* gas-phase reaction MoF5 → MoF4 + F: a collision-limit estimate on ωB97M(2)//PBE0-D3(BJ) (remark: not checked against measurements) upper limit of log10 k∞ (k∞ in s⁻¹) at 200 °C -26.5, upper limit of log10 k∞ (k∞ in s⁻¹) at 300 °C -18.9, upper limit of log10 k∞ (k∞ in s⁻¹) at 400 °C -13.6
* gas-phase reaction Ti(OMe)4(NH3) → Ti(OMe)4 + NH3: a collision-limit estimate on CCSD(T)//PBE0-D3(BJ) (remark: not checked against measurements) upper limit of log10 k∞ (k∞ in s⁻¹) at 200 °C 11.5, upper limit of log10 k∞ (k∞ in s⁻¹) at 300 °C 12.4, upper limit of log10 k∞ (k∞ in s⁻¹) at 400 °C 13.0